First-principles data

Compound  Space group  System  Method  Remark  Result
TaMoS4  Pmmn, no. 59  atomically thin sheet, 2 layers thick  PBE+D3(BJ)  -  density of states within about 0.2 eV of the Fermi level 0.442 states/eV per atom
Hf2CN  Pmmn, no. 59  -  DFT (r2SCAN)  -  density of states within about 0.2 eV of the Fermi level 0.171 states/eV per atom
Ni2TlS2  I4/mmm  (100) surface, 7.4 Å film  DFT (PBE)  -  density of states within about 0.2 eV of the Fermi level 0.973 states/eV per atom
V2AlC MAX phase  P63/mmc  (10-10) surface, 12.6 Å film  DFT-LDA  -  density of states within about 0.2 eV of the Fermi level 0.765 states/eV per atom
FeB-type HfSi  -  (0 0 1) face, 10.4 Å thin film  DFT (PBEsol)  -  density of states within about 0.2 eV of the Fermi level 0.621 states/eV per atom
RbC8  P6/mmm, no. 191  -  DFT-LDA  -  density of states within about 0.2 eV of the Fermi level 0.239 states/eV per atom
CoCu2  P-3m1, no. 164  (11-20) face, 5.0 Å thin film  DFT (PBE)  -  density of states within about 0.2 eV of the Fermi level 0.772 states/eV per atom; spin polarisation near the Fermi level -51.65 %; largest spin moment on one atom 1.820 μB
Ni2GeSi  Pmc21  (010) surface, 5.7 Å film  DFT-LDA  -  density of states within about 0.2 eV of the Fermi level 0.661 states/eV per atom
WRuN  P4/nmm, no. 129  (1 0 0) face, 5.7 Å thin film  DFT (PBE)  doubtful: the cells may differ in a second way, such as a distortion that only some of them made, so their differences needn't come from the stated change  density of states within about 0.2 eV of the Fermi level 0.866 states/eV per atom
PtNiAl2  Pmmm, no. 47  (1 1 0) face, 4.2 Å thin film  DFT (r2SCAN)  doubtful  density of states within about 0.2 eV of the Fermi level 0.557 states/eV per atom
ZrPtSi2  Pmn2_1, no. 31  (0 1 0) face, 11.5 Å thin film  optB86b-vdW  -  density of states within about 0.2 eV of the Fermi level 0.473 states/eV per atom
PdNiSi2  Pmn2_1, no. 31  (1 0 0) face, 10.2 Å thin film  revPBE  -  density of states within about 0.2 eV of the Fermi level 0.381 states/eV per atom